Simulation summary

orthorhombic K$_2$NaLiTe$_2$ (Ibam, no. 72) by r²SCAN+rVV10 shifted to the HSE06 gap => absorption threshold for vertical transitions at α = 1 μm⁻¹ 3.14 eV, calculated onset energy in excess of the band gap E$_g$ 0.04 eV, absorption threshold for vertical transitions at α = 10 μm⁻¹ 3.99 eV, direct absorption coefficient at 589 nm 0.00 per μm, ideal solar conversion efficiency of a 0.5 micron thick PV cell without phonon-assisted absorption 3.1 %
Sr(OH)I (Pnma) by r²SCAN shifted to the HSE06 gap => absorption threshold for vertical transitions at α = 1 μm⁻¹ 5.00 eV, calculated onset energy in excess of the band gap E$_g$ 0.13 eV, absorption threshold for vertical transitions at α = 10 μm⁻¹ 5.63 eV, direct absorption coefficient at 589 nm 0.00 per μm, ideal solar conversion efficiency of a 0.5 micron thick PV cell without phonon-assisted absorption 0.0 %
trigonal cesium bismuth molybdate (P-3, no. 147) by r²SCAN shifted to the HSE06 gap => absorption threshold for vertical transitions at α = 1 μm⁻¹ 4.79 eV, calculated onset energy in excess of the band gap E$_g$ 0.07 eV, absorption threshold for vertical transitions at α = 10 μm⁻¹ 4.79 eV, direct absorption coefficient at 589 nm 0.00 per μm, ideal solar conversion efficiency of a 0.5 micron thick PV cell without phonon-assisted absorption 0.0 %
orthorhombic rubidium arsenate (Pnma, no. 62) by r²SCAN shifted to the HSE06 gap => absorption threshold for vertical transitions at α = 1 μm⁻¹ 5.95 eV, calculated onset energy in excess of the band gap E$_g$ 0.73 eV, absorption threshold for vertical transitions at α = 10 μm⁻¹ 6.47 eV, direct absorption coefficient at 589 nm 0.00 per μm, ideal solar conversion efficiency of a 0.5 micron thick PV cell without phonon-assisted absorption 0.0 %
DL-alanine (C$_3$H$_7$NO$_2$) by r²SCAN+rVV10 shifted to the HSE06 gap => absorption threshold for vertical transitions at α = 1 μm⁻¹ 7.04 eV, calculated onset energy in excess of the band gap E$_g$ 0.11 eV, absorption threshold for vertical transitions at α = 10 μm⁻¹ 7.86 eV, direct absorption coefficient at 589 nm 0.00 per μm, ideal solar conversion efficiency of a 0.5 micron thick PV cell without phonon-assisted absorption 0.0 %
orthorhombic Rb$_2$CuAuF$_8$ (Immm, no. 71) by r²SCAN shifted to the HSE06 gap => absorption threshold for vertical transitions at α = 1 μm⁻¹ 3.34 eV, calculated onset energy in excess of the band gap E$_g$ 0.10 eV, absorption threshold for vertical transitions at α = 10 μm⁻¹ 3.51 eV, direct absorption coefficient at 589 nm 0.00 per μm, ideal solar conversion efficiency of a 0.5 micron thick PV cell without phonon-assisted absorption 1.9 %
monoclinic Er(HSO$_4$)$_3$ (P2$_1$/c, no. 14) by r²SCAN shifted to the HSE06 gap (remark: 4f levels left out) => absorption threshold for vertical transitions at α = 1 μm⁻¹ 8.25 eV, calculated onset energy in excess of the band gap E$_g$ 0.13 eV, absorption threshold for vertical transitions at α = 10 μm⁻¹ 8.49 eV, direct absorption coefficient at 589 nm 0.00 per μm, ideal solar conversion efficiency of a 0.5 micron thick PV cell without phonon-assisted absorption 0.0 %
monoclinic TlMnInI$_4$ (P2$_1$/m, no. 11) by r²SCAN+U+rVV10 shifted to the HSE06 gap => absorption threshold for vertical transitions at α = 1 μm⁻¹ 3.30 eV, calculated onset energy in excess of the band gap E$_g$ 0.21 eV, absorption threshold for vertical transitions at α = 10 μm⁻¹ 3.59 eV, direct absorption coefficient at 589 nm 0.00 per μm, ideal solar conversion efficiency of a 0.5 micron thick PV cell without phonon-assisted absorption 2.4 %
monoclinic Bi$_{14}$O$_{20}$(SO$_4$) (Cm, no. 8) by r²SCAN shifted to the HSE06 gap => absorption threshold for vertical transitions at α = 1 μm⁻¹ 4.09 eV, calculated onset energy in excess of the band gap E$_g$ 0.16 eV, absorption threshold for vertical transitions at α = 10 μm⁻¹ 4.34 eV, direct absorption coefficient at 589 nm 0.00 per μm, ideal solar conversion efficiency of a 0.5 micron thick PV cell without phonon-assisted absorption 0.0 %
orthorhombic Bi$_3$TaO$_7$ (C222$_1$, no. 20) by r²SCAN shifted to the HSE06 gap + spin-orbit coupling => absorption threshold for vertical transitions at α = 1 μm⁻¹ 3.13 eV, calculated onset energy in excess of the band gap E$_g$ 0.14 eV, absorption threshold for vertical transitions at α = 10 μm⁻¹ 3.56 eV, direct absorption coefficient at 589 nm 0.00 per μm, ideal solar conversion efficiency of a 0.5 micron thick PV cell without phonon-assisted absorption 3.0 %
C6H10Cl2CuN14 (P21/c) by r²SCAN+rVV10 shifted to the HSE06 gap => absorption threshold for vertical transitions at α = 1 μm⁻¹ 3.45 eV, calculated onset energy in excess of the band gap E$_g$ 0.40 eV, absorption threshold for vertical transitions at α = 10 μm⁻¹ 3.45 eV, direct absorption coefficient at 589 nm 0.00 per μm, ideal solar conversion efficiency of a 0.5 micron thick PV cell without phonon-assisted absorption 1.2 %
Mg5FeO6 (C2/m) by r²SCAN+U shifted to the HSE06 gap => absorption threshold for vertical transitions at α = 1 μm⁻¹ 4.80 eV, calculated onset energy in excess of the band gap E$_g$ 1.12 eV, absorption threshold for vertical transitions at α = 10 μm⁻¹ 5.90 eV, direct absorption coefficient at 589 nm 0.00 per μm, ideal solar conversion efficiency of a 0.5 micron thick PV cell without phonon-assisted absorption 0.1 %